Computed values

Within HSE06+D3, CsGeBr3 in Cmc2_1, #36 is found to have a mean atomic volume of 34.1 Å3/atom. Within r2SCAN+rVV10, BiZn6IO12 in R-3, #148 is found to have a mean atomic volume of 11.6 Å3/atom. Within DFT (r2SCAN), KLiTa4Te3 in P4/mmm, #123 is found to have a mean atomic volume of 24.7 Å3/atom. Within hybrid DFT (HSE06), GaCr(BO3)2 in R-3, #148 is found to have a mean atomic volume of 8.6 Å3/atom. Bi12PdTa3O27F in P1 was studied in hybrid DFT (HSE06), where its mean atomic volume equals 15.1 Å3/atom. Zn2GeSiAs4 in I-42m was studied in r2SCAN+rVV10, where its mean atomic volume equals 21.7 Å3/atom. NiPdAl2 in P4/mmm was studied in DFT (r2SCAN), where its mean atomic volume equals 13.0 Å3/atom. Within r2SCANh, BaCuO2 in P4_2/mmc, #131 is found to have a mean atomic volume of 15.0 Å3/atom.